Calculated properties

r²SCAN-D4//ωB97X-D3(BJ) gives the gas-phase dissociation GeMe3(O2CH) → GeMe2(O2CH) + CH3 (remark: not checked against measurements) a bond dissociation energy at 0 K of 3.21 eV.

ωB97X-D3(BJ) gives the gas-phase ligand exchange Pt(MeCp)(CH3)3 + Al(CH3)3 → Pt(CH3)4 + Al(MeCp)(CH3)2 a new Pt–C bond length in the first product of 2.10 angstrom, a Mayer bond order of the first product's new platinum–carbon bond of 0.80, a Pt Hirshfeld charge (first product) of 0.54 e, an interatomic distance R(Al-C) of the newly created bond in the second product of 2.25 angstrom, a Mayer's bond order for the new aluminum-carbon bond in the second-listed product of 1.84 and a Hirshfeld charge on Al in the second product of 0.49 e.

PBEsol on r²SCAN geometries gives Ga substituting for Si at the (0001) stacking fault in TaSi₂ (P6₂22, no. 180) (rigid-body shift (1/6)[21̄1̄0]) (remark: not checked against measurements) a segregation energy at the site closest to the fault plane (negative = bound) of 0.036 eV.

r²SCAN predicts that Zn on Hf's site in HfZrO4 (Pc) (an ordered alloy, in its lowest form at each charge) (remark: not checked against measurements) has a minimum principal component of the elastic dipole tensor, charge state -2, Fermi level at the valence band maximum (positive for expansion) of -0.2 eV, an intermediate principal value of the elastic dipole tensor (positive = expansive) for charge state -2, Fermi level at the VBM of 5.2 eV and a maximum eigenvalue of the elastic dipole tensor Pij for q = -2 and EF = E_VBM (positive = expansive) of 7.3 eV.

BEEF-vdW on rev-vdW-DF2 geometries gives an ordered monolayer of the thiol C12H23F3S (R-SH → RS* + ½ H2, R = 12,12,12-trifluorododecyl) on clean Mo(110) single-crystal surface (1-molecule cell, 4.77 molecules/nm²) (remark: this kind of calculation missed its lab check; such changes were mostly too negative) a work function change upon coating of -0.62 eV.

r²SCAN gives a Ga atom (bonded to 5 O; 2.70 Å from the defect) at an O vacancy (charge +2; the missing O was bonded to 3 Ga; nearest metals Ga at 2.0 Å, Ga at 2.1 Å, Ga at 2.7 Å, Ga at 3.0 Å and Ga at 3.0 Å) in Ga₂O₃ with an amorphous structure (remark: such values missed their lab check; a learned potential made the glass) a NQCC C_Q for Ga-71 of -26.5 MHz and an electric field gradient asymmetry parameter of 0.80.

r²SCAN ΔSCF gives a Zn atom (neighbours O at 1.95, 1.96, 1.98 and 2.09 Å; nearest metal Zn at 2.89 Å; 2.54 Å from the defect) at interstitial H (charge +1; as a hydroxyl; nearest metals Zn at 2.5 Å, In at 2.6 Å, Zn at 2.6 Å, Ga at 2.7 Å and Zn at 2.9 Å) in a-InGaZnO₄ at a low density of 5.53 g/cm³ (remark: not checked against measurements; a learned potential made the glass; the structure isn't a minimum in HSE06; includes a lasting rearrangement of the glass; without the cell's charged background, about 0.2 eV higher per unit of positive charge) a core-electron binding energy shift ΔCEBE of Zn 2p from the Zn mean in the defect-free film of 0.52 eV.

r²SCAN+rVV10//rev-vdW-DF2 predicts that the reaction Rh(C2H4)2(acac)* → Rh(CH3C(O)CHC(CH2)O)(C2H4)2* + H* on Rh(111) precovered with 23.5 B per nm² (1.57 nm² cell, acac: acetylacetonate) (remark: the same calculation in rev-vdW-DF2 missed its lab check on clean surfaces' barriers; the layer has a lower arrangement that the search missed; the search may have missed a lower arrangement of the layer; the slab's lower magnetic state isn't used; it binds differently on the clean surface; the clean surface's cell may differ in width) has a coverage-induced shift of the transition-state energy from its clean-surface value, both relative to the gas phase of 1.90 eV.

optB88-vdW//rev-vdW-DF2 gives the reaction Ni(tmeda)Cl2* + Al* → Ni(tmeda)Cl* + AlCl* on Al/Ni-terminated NiAl(110) (tmeda: tetramethylethylenediamine) (remark: this method puts whole depositions too far uphill) a surface reaction energy ΔE, each adsorbate in its own cell of -1.98 eV.

CCSD(T)//ωB97X-D3(BJ) gives the gas-phase dissociative ionization e⁻ + SiH3(SiMe3) → SiH3⁺ + SiMe3 + 2 e⁻ (remark: not checked against measurements) a thermodynamic threshold energy at 0 K of 11.44 eV.

rev-vdW-DF2//r²SCAN+rVV10 predicts that the etch step HBr(g) → Br (on 1 Zr) + H (on 1 O) (HBr splitting its H-Br bond, starting over Zr and O) on fluorinated monoclinic ZrO2(-111), with 18.0 F per nm² (1.33 nm² supercell) (remark: not checked against measurements; a surface atom is also pulled from its site; the surface is metastable, as it has a lower form) has a product energy relative to the separated reactants of 0.81 eV.

ωB97M-V//PBE0-D3(BJ) gives the gas-phase reaction SnCl2(NHMe2) → SnCl2 + HNMe2 (remark: not checked against measurements) a reaction enthalpy for bond cleavage at 298 K of 112.4 kJ mol⁻¹, a Gibbs free energy of reaction at 298 K and 1 bar of 64 kJ mol⁻¹, a Gibbs free energy of reaction at 500 K and 1 bar of 29 kJ mol⁻¹ and a Gibbs free energy of reaction at 700 K and 1 bar of -5 kJ mol⁻¹.

r²SCAN+rVV10 predicts that the reaction SiHCl* → SiH* + Cl* (decomposition of an adsorbed fragment; the group's Cl moves to a surface Ge atom that is three or more bonds from its site) bridging neighbouring atoms of two dimers in one row (Ge and Ge) on otherwise clean Si(001)-2×1, with its top layer of Ge (2.36 nm² cell) (remark: a state with two lone dangling bonds may have a lower, spin-polarized form) has a Cl-Ge internuclear distance across the new bond in the optimized product structure of 2.22 angstrom.

CCSD(T)//ωB97X-D3(BJ) gives the gas-phase ion-pair dissociation e⁻ + RuOCl₄ → RuOCl₃⁺ + Cl⁻ + e⁻ (remark: not checked against measurements; some of this molecule's thresholds have a large triples correction) a thermodynamic threshold energy at 0 K of 7.88 eV.

r²SCAN predicts that the impurity-diffusion jump of one vanadium atom into a neighboring iridium vacancy in Ir (Fm3̄m, no. 225) (d = 2.72 Å, Δ(x, y, z) = (0, 0.5, 0.5) in fractional coordinates) (remark: not checked against measurements; not relaxed in its magnetic state) has an energy barrier Eb of 2.01 eV.

r²SCAN gives an In atom (neighbours O at 2.12, 2.19, 2.20, 2.28, 2.30 and 2.31 Å; nearest metal Ga at 3.13 Å; 3.01 Å from the defect) at interstitial H (charge 0; as H on metal; nearest metals In at 2.2 Å, In at 2.6 Å, Ga at 2.6 Å, In at 2.7 Å and In at 3.0 Å) in amorphous In-Ga-Zn oxide (In:Ga:Zn = 4:1:1) (remark: a learned potential made the glass; the structure isn't a minimum in HSE06; this method's Ga and In couplings were 30 to 70% too small in two measured radicals; the isotropic part lacks core polarization; this form is never the stable one in HSE06) an isotropic part of the ¹¹⁵In hyperfine tensor of -30.4 MHz, a ¹¹⁵In A-tensor principal value (smallest by absolute value) of -29.9 MHz, a principal ¹¹⁵In hyperfine coupling constant of intermediate magnitude of -30.5 MHz and a principal hyperfine parameter Aii of ¹¹⁵In (largest in magnitude) of -30.7 MHz.

RPBE//rev-vdW-DF2 predicts that CHNC adsorbed on Sc/Si-terminated ScSi(010) (axes c < a < b) (remark: the same calculation in rev-vdW-DF2 missed its lab check; the program warned about an electronic state) has a formation energy E_f with respect to gaseous CH₄, NH₃ and H₂ of 4.39 eV.

r²SCAN+rVV10 gives a short-circuited Al(111)/wurtzite AlN(0001)/Al(111) capacitor (6 cation layers thick, fcc Al strained to match the film, abrupt interfaces, single domain) (remark: not checked against measurements) a minimum in-plane principal strain applied to the electrode to match the film (positive for tension) of -2.9 % and an algebraically larger principal strain of the electrode made commensurate with the film (compression negative) of -2.9 %.

HISS predicts that interstitial H near the interface of pseudomorphic Al0.25Ga0.75N on GaN(0001) (2.5 Å into the GaN from interface 2, the N face, (000-1), of GaN against Al0.25Ga0.75N, bonded to 1 N at charge +1, bonded to 3 Ga at charge -1) (remark: one site in one model; shallow levels aren't counted) has a q(EF = E_VBM), GaN of 1 e and a stable charge state at the CBM of GaN of -1 e.

HSE06-D3(BJ) on r²SCAN+rVV10 geometries predicts that one O atom on free-standing monolayer 1H-MoS2 with O in place of one S of the upper face (remark: r2SCAN+rVV10 missed the one such barrier measured; bonds of the sheet break open; changing places with one of the sheet's atoms may be far easier; partly strain, at r2SCAN+rVV10's lattice constant) has an ETS for permeation (relative to the free atom) of 0.77 eV, an energy relative to ½ O2 (at the transition state for passing through) of 3.45 eV and an energy relative to an adatom on the pristine sheet (at the transition state for passing through) of 3.98 eV.

ωB97M-V/SMD//B3LYP-D4 gives the first transition state in the aqueous cleavage of the Ge-S bond of Ge(OH)3-SGeH3 (a cluster model of sulfur-passivated germanium) by H2O2 (keeping its O-O bond) (3 further explicit waters, etchant at 1 mol/L, associative path; at this point: Ge-O forms and 2 H transfers) a Wiberg bond index of the Ge–S bond to the leaving group of 0.88, a q_IAO(central Ge) of 1.48 e, a charge of the departing S atom in the intrinsic atomic orbital basis of -0.50 e and a WBI(Ge–O, forming) of 0.46.

ωB97M-V//ωB97X-D3(BJ) gives gaseous ZrF4(CO) (name: carbonyltetrafluorozirconium) a C 2p character of the excess-electron orbital in the relaxed anion of 46 %, an O 2p character of the excess-electron orbital in the relaxed anion of 22 %, a Zr 4d character of the excess-electron orbital in the relaxed anion of 22 %, a F 2p character of the excess-electron orbital in the relaxed anion of 5 %, a contribution from outside the free atoms' occupied shells to the extra electron's orbital in the optimised anion of 6 % and an excess-electron orbital RMS radius (optimised anion) of 1.7 angstrom.

ωB97M-V/SMD//B3LYP-D4 gives the second transition state in the aqueous cleavage of the Si-Si bond of SiH(SiH3)2-SiH3 (a cluster model of silicon) by H2F3⁻ (3 further explicit waters, etchant at 1 mol/L, associative path; at this point: Si-Si breaks and 2 H transfers) a Wiberg bond index of the Si–Si bond to the leaving group of 0.07, a q_IAO(central Si) of 0.68 e and a charge of the departing Si atom in the intrinsic atomic orbital basis of -0.12 e.

r²SCAN predicts that H at the (112̄2)[11̄00] symmetric tilt boundary in hexagonal close-packed Ru (interstitial, 1.06 solute atoms/nm²) has a closest H-Ru approach of 1.89 angstrom, a hydrogen solute charge by Bader partitioning of -0.19 e and a dilation normal to the GB plane relative to the clean GB of 0.01 angstrom.

r²SCAN+rVV10 gives tetragonal (P42/nmc) HfO2 with In on 6.25% of the cation sites and Nb on 6.25% of the cation sites (stress-free, one quasi-random Hf28In2Nb2O64 cell) (remark: the tetragonal cell is distorted, and is tetragonal only on average) a mean qB(In) of 2.02 e, a mean qB(Hf) of 2.74 e, a mean qB(Nb) of 2.85 e and a mean qB(O) of -1.35 e.

PBEsol ΔSCF on r²SCAN+rVV10 geometries predicts that a surface Co atom (bonded to 7 Si, and to C of the adsorbate; 0.5 Å below the adsorbate-free surface's top heavy atom) beside reacted CF2 (split into CF (on Co and Si) and F (on Si)) on bare CoSi2(111), ending in a Si-Co-Si trilayer (coverage 0.91 per nm²) (remark: its lab check passed, but had no case like this; its calibration, in a metal, may not carry over; other products may be lower) has a Co 2p3/2 core-level binding energy relative to EF (calibrated against one experimental peak) of 778.38 eV.

PBE0-D3(BJ)//ωB97X-D3(BJ) predicts that gaseous W(OMe)3⁻ (triplet, anion of: trimethoxotungsten) has an E(singlet) − E(triplet) of 0.51 eV.

HISS gives substitutional Si on the C site near the SiO₂/4H-SiC(112̄0) interface (0.3 Å into the 4H-SiC from interface 2, at a site bonded to 1 O + 3 Si, Fermi level at the VBM of 4H-SiC, against Si and graphite) (remark: one site in one model; includes a wider rearrangement of the stack; not checked against measurements) a formation energy, charge state -2 of 8.80 eV.

r²SCAN + Boltzmann transport with a constant mean free path predicts that C15 Pt₂La (Fd3̄m, no. 227) (crystal structure from r2SCAN) (remark: this method missed its lab check) has a low-field ordinary Hall constant at 295 K (positive if hole-like) of 17.4 ×10⁻¹⁰ m³/C.

r²SCAN gives a free-standing [100] nanowire (d = 0.8 nm) of WSi₂ (I4/mmm, no. 139) (W₄Si₈ per period, 12 atoms in total) a mean change in bond length after relaxation, relative to the as-cut structure of -1.9 % and a maximum transverse internuclear separation d_max in the wire of 6.7 angstrom.

r²SCAN+rVV10 predicts that the band of the O-H stretch of weakly hydrogen-bonded OH bonded to two Hf (one mode per cell) at the reacting site after the step OH* + aniline → NHPh* + H2O on (1̄11) facet of monoclinic HfO₂ hydroxylated to 2.3 terminal and 2.3 bridging OH sites per nm² (1.3 nm² supercell) (remark: not checked against measurements; the product may have lower forms) has an IR intensity per cell with the field normal to the surface of 28 km/mol.

r²SCAN+rVV10 predicts that interstitial H at the coincidence interface of NiAl(110) with two sheets of graphene (most stable site, one solute atom per 1.04 nm², matched at 9:20 surface cells, rotated by 30°, graphene strained by 0.8% and -1.2%) (remark: an idealized interface, with no sites tried inside the graphene) has a shortest H-Ni distance from the solute of 1.67 angstrom, a shortest H-Al distance from the solute of 1.99 angstrom, an atoms-in-molecules (AIM) charge of the H solute atom of -0.45 e, a magnetic moment of the H solute (Hirshfeld) of 0.00 μ_B and an atomic volume of the H solute (Voronoi) of 12.3 Å3.